Computed values

Within Meep, on r2SCAN, PdAsS (space group P2₁3, no. 198) is found to have a wire-grid polarizer extinction ratio at 248 nm of 21.8 dB and a transmittance of the wire-grid polariser at a wavelength of 248 nm of 43 %.

TaGdNaKO₅ (space group P4/nmm, no. 129) was studied in Meep, on r2SCAN with the gap of HSE06, where its wire-grid polarizer extinction ratio at 248 nm equals 0.2 dB and its transmittance of the wire-grid polariser at a wavelength of 248 nm equals 99 %.

Within Meep, on r2SCAN+rVV10, Sb₃Se₂ (space group R3̄m, no. 166) is found to have a wire-grid polarizer extinction ratio at 248 nm of 19.1 dB and a transmittance of the wire-grid polariser at a wavelength of 248 nm of 49 %.

Within Meep, on r2SCAN, copper (Cu) is found to have a wire-grid polarizer extinction ratio at 248 nm of 24.3 dB and a transmittance of the wire-grid polariser at a wavelength of 248 nm of 44 %.

Within Meep, on r2SCAN, ZrPd3In2 (space group P-3m1) is found to have a wire-grid polarizer extinction ratio at 248 nm of 29.5 dB and a transmittance of the wire-grid polariser at a wavelength of 248 nm of 46 %.

Within an index that was given by hand, Ga₃Mn₅ (space group Cmmm, no. 65) (gap: HSE06, wavelength: 248, period: 100, width: 30, height: 150) (remark: with an index that was given by hand) is found to have a wire-grid polarizer extinction ratio at 248 nm of 31.0 dB, a transmittance of the wire-grid polariser at a wavelength of 248 nm of 45 %, a thin-film refractive index (n) at λ = 248 nm of 2.17 and an extinction coefficient k of the film at 248 nm of 2.06.

WFe₃Li₂O₈ (space group C2, no. 5) was studied in Meep, on r2SCAN+U with the gap of HSE06, where its wire-grid polarizer extinction ratio at 248 nm equals 18.1 dB and its transmittance of the wire-grid polariser at a wavelength of 248 nm equals 56 %.

cubic strontium ferrate(IV) was studied in Meep, on r2SCAN, where its wire-grid polarizer extinction ratio at 248 nm equals 3.5 dB and its transmittance of the wire-grid polariser at a wavelength of 248 nm equals 56 %.

L12 In₃Sc was studied in Meep, on r2SCAN+rVV10, where its wire-grid polarizer extinction ratio at 248 nm equals 25.0 dB and its transmittance of the wire-grid polariser at a wavelength of 248 nm equals 57 %.

Within Meep, on r2SCAN, Hg₁₂Ag (space group Im3̄, no. 204) is found to have a wire-grid polarizer extinction ratio at 248 nm of 9.5 dB and a transmittance of the wire-grid polariser at a wavelength of 248 nm of 37 %.

Within Meep, on r2SCAN+U with the gap of HSE06, yttrium francisite (YCu₃O₈Se₂Cl) is found to have a wire-grid polarizer extinction ratio at 248 nm of 7.0 dB and a transmittance of the wire-grid polariser at a wavelength of 248 nm of 75 %.

Within Meep, on r2SCAN+U with the gap of HSE06, LiCrTiO4 (space group Imma) is found to have a wire-grid polarizer extinction ratio at 248 nm of 4.3 dB and a transmittance of the wire-grid polariser at a wavelength of 248 nm of 86 %.

Heusler InAg₂Y was studied in Meep, on r2SCAN, where its wire-grid polarizer extinction ratio at 248 nm equals 24.5 dB and its transmittance of the wire-grid polariser at a wavelength of 248 nm equals 46 %.

Within Meep, on r2SCAN+U with the gap of HSE06, Na17Fe5O16 (space group Cm) (gap: HSE06, wavelength: 248, period: 100, width: 30, height: 150) is found to have a wire-grid polarizer extinction ratio at 248 nm of 8.9 dB and a transmittance of the wire-grid polariser at a wavelength of 248 nm of 70 %.

Within Meep, on r2SCAN+U with the gap of HSE06, FeCuPr₂O₆ (space group P2₁/c, no. 14) is found to have a wire-grid polarizer extinction ratio at 248 nm of 17.4 dB and a transmittance of the wire-grid polariser at a wavelength of 248 nm of 56 %.

Within Meep, on r2SCAN+rVV10, Cu₄CaAs₂ (space group R3̄m, no. 166) is found to have a wire-grid polarizer extinction ratio at 248 nm of 27.3 dB and a transmittance of the wire-grid polariser at a wavelength of 248 nm of 44 %.

Within Meep, on r2SCAN+U with the gap of HSE06, double perovskite barium manganese tungstate is found to have a wire-grid polarizer extinction ratio at 248 nm of 12.6 dB and a transmittance of the wire-grid polariser at a wavelength of 248 nm of 62 %.

Within Meep, on r2SCAN with the gap of G₀W₀@r2SCAN, ZnLaSbO (space group P4/nmm, no. 129) (gap: G0W0, wavelength: 248, period: 100, width: 30, height: 150) is found to have a wire-grid polarizer extinction ratio at 248 nm of 28.4 dB and a transmittance of the wire-grid polariser at a wavelength of 248 nm of 49 %.

P₈Te₃ (space group R3̄m, no. 166) was studied in Meep, on r2SCAN+D4, where its wire-grid polarizer extinction ratio at 248 nm equals 25.7 dB and its transmittance of the wire-grid polariser at a wavelength of 248 nm equals 50 %.

Within Meep, on r2SCAN, Sc₈As₄S₃ (space group C2/m, no. 12) is found to have a wire-grid polarizer extinction ratio at 248 nm of 30.3 dB and a transmittance of the wire-grid polariser at a wavelength of 248 nm of 44 %.

Within Meep, on r2SCAN, Pd₁₂V (space group Im3̄, no. 204) is found to have a wire-grid polarizer extinction ratio at 248 nm of 19.8 dB and a transmittance of the wire-grid polariser at a wavelength of 248 nm of 45 %.

Within Meep, on r2SCAN, Zr6CN3 (space group R3) is found to have a wire-grid polarizer extinction ratio at 248 nm of 38.8 dB and a transmittance of the wire-grid polariser at a wavelength of 248 nm of 43 %.

IrBa₂RbO₆ (space group P2₁/c, no. 14) was studied in Meep, on r2SCAN, where its wire-grid polarizer extinction ratio at 248 nm equals 0.5 dB and its transmittance of the wire-grid polariser at a wavelength of 248 nm equals 98 %.

Within Meep, on r2SCAN+rVV10, Ni₂Tb₅Sb (space group I4/mcm, no. 140) is found to have a wire-grid polarizer extinction ratio at 248 nm of 25.1 dB and a transmittance of the wire-grid polariser at a wavelength of 248 nm of 45 %.